CsKSc2Te4 [C2/m]; PBEsol; formation enthalpy: -1.23 eV per atom
rhombohedral GeSc2Se [R-3m]; PBEsol; density of electronic states g(E) within roughly 0.2 eV on either side of the Fermi level: 0.246 states/eV per atom; average electron speed at the Fermi level: 5.112 10⁵ m/s
monoclinic Al2AsSb [Pm], Cd on the Al site (site 5 of 6), 8.33% Cd substitution; HSE06; calculated HOMO-LUMO gap: 0.000 eV
Hf2PtSe4Te2, neutral Te vacancy (next to 3 Hf) in a sheet, cell size N_atoms = 27; WC (remark: doubtful); ionisation energy: 5.26 eV
Ni2P2Ta, (11-20) thin film, thickness t ≈ 15 Å (ordered-cell indices), Co substitution at the outermost Ni sites; PBEsol; calculated bandgap energy: 0.00 eV
tetragonal barium thioaluminate [P4/nbm]; HSE06; calculated direct band gap: 4.971 eV; vs observed: BaAl2S4 (cubic, Pa-3): band gap 4.1 eV
trigonal Ga2HfN2V3 [P3m1], P on the N site (next to 3 Hf and 3 V), 1 out of 8; PBEsol; unit-cell parameter a: 3.043 Å; unit-cell parameter c: 12.78 Å; average distance from the dopant site to its 6 nearest neighbors: 2.323 Å; per-atom volume change ΔV/V0: 3.823 %
monoclinic Hf3S5Se5Zr2 [Cm]; r2SCAN+D3(BJ); cell volume per atom: 23.9 A^3/atom
Y5InAl4 [P4/mmm], (110) surface, 10.1 Å film; PBEsol; density of electronic states g(E) within roughly 0.2 eV on either side of the Fermi level: 0.573 states/eV per atom
(0 1 0) orthorhombic distrontium cerate surface [Pbam], 15.4 Å thick film; PET-OMat-S (machine-learned potential); surface energy σ: 0.78 J/m2
(10-10) hexagonal GaMg2Ru surface [P63/mmc], 14.9 Å thick film; PET-OMAD-S (machine-learned potential); surface energy σ: 1.55 J/m2
(1 1 0) monoclinic Cu3Ge2Sr surface [C2/m], 7.8 Å thick film; HSE06; work function Φ: 3.48 eV
tetragonal Co2Si2Zr [I4/mmm], Au on the Co site, 1 out of 10; AM05; density of electronic states g(E) within roughly 0.4 eV on either side of the Fermi level: 0.621 states/eV per atom
monoclinic Ga8In2P5Sb5 [Cm]; PBEsol; calculated HOMO-LUMO gap: 0.000 eV
Ba2Pd4SnSb3 [P-4m2], neutral Sb vacancy (5-fold site), 30-atom cell, from the pure elements; rev-vdW-DF2 (remark: doubtful: it includes the strain energy of another functional's geometry); formation enthalpy: 2.48 eV
(0 0 1) monoclinic N5Nb3Ti2 surface [C2/m], 19.4 Å thick film; CHGNet 0.3.0 (machine-learned potential); surface energy σ: 0.77 J/m2
(0 1 0) monoclinic C2Mo3N2Zr surface [C2/m], 7.4 Å thick film; r²SCAN; work function Φ: 3.59 eV
(0 0 1) tetragonal Fe4Sn6Y surface [I-42m], 9.4 Å thick film; BEEF-vdW; calculated bandgap energy: 0.00 eV
SrZn3Sb3 [R-3]; r2SCAN+D3(BJ) (remark: doubtful); density of electronic states g(E) within roughly 0.4 eV on either side of the Fermi level: 0.361 states/eV per atom
Co3Ni2Pt, (100) thin film, with a thickness of about 11 Å, orientation given in the ordered crystal's own axes; HSE06; calculated bandgap energy: 0.00 eV
Au6Cu5In, (001) thin film, thickness ≈ 13 Å, indexed as {110} in the underlying cubic cell, Pt substituted for the outermost Au; N12; work function Φ: 4.73 eV
HfTi2Te3 [P-62c]; r²SCAN; formation enthalpy: -0.72 eV per atom
monoclinic Ca5N2SSe [Cm]; r2SCAN+D4; cell volume per atom: 21.1 A^3/atom
UPS [P4/nmm]; r²SCAN; density of electronic states g(E) within roughly 0.2 eV on either side of the Fermi level: 0.894 states/eV per atom; spin polarization near the Fermi level: 72.48 %; maximum local spin moment: 2.207 Bohr magnetons; vs observed: ordered moment 1.6 μB (ZrSiS type, for U)
tetragonal Al3RhRu3Ti [P4mm], Mn on the Ti site, 1 out of 4; r²SCAN (remark: doubtful); density of electronic states g(E) within roughly 0.4 eV on either side of the Fermi level: 0.565 states/eV per atom; total spin moment ms of the cell: 3.409 Bohr magnetons; maximum local spin moment: 3.707 Bohr magnetons
orthorhombic Fe2NiSn3 [Cmmm]; r²SCAN (remark: doubtful); cell volume per atom: 18.0 A^3/atom
CuMoO4-III [P-1], (010) surface, 14.5 Å film; BLYP (remark: not the ground state); net spin moment: 0.11 Bohr magnetons per atom
orthorhombic AlCdPt4Zn2 [Amm2]; HSE06; cell volume per atom: 15.0 A^3/atom
(1 0 0) orthorhombic InSY3 surface [Cmcm], 3.9 Å thick film; PBEsol; density of electronic states g(E) within roughly 0.2 eV on either side of the Fermi level: 1.124 states/eV per atom
(1 1 0) orthorhombic PdZn5 surface [Amm2], 7.0 Å thick film; r²SCAN; surface energy σ: 0.79 J/m2
La3AgAl3Ge2 [P-62m], (10-10) surface, 12.6 Å film; HSE06; density of electronic states g(E) within roughly 0.2 eV on either side of the Fermi level: 0.354 states/eV per atom
(0 1 0) monoclinic Cl4HgIn2Pb surface [C2/m], 6.5 Å thick film; HSE06; ionisation energy: 5.73 eV